Within r2SCAN meta-GGA, an O atom (bonded to 4 Zn; 3.38 Å from the defect) at interstitial H (charge +1; as a hydroxyl; nearest metals Ga at 2.3 Å, Zn at 2.6 Å, Ga at 2.7 Å, Zn at 2.9 Å and Zn at 3.1 Å) in amorphous ternary oxide containing gallium and zinc in a mole ratio of 1 to 5 (remark: such values missed their lab check; a learned potential made the glass) is found to have an oxygen-17 quadrupolar coupling C_Q of -1.58 MHz and an EFG asymmetry parameter η of 0.83.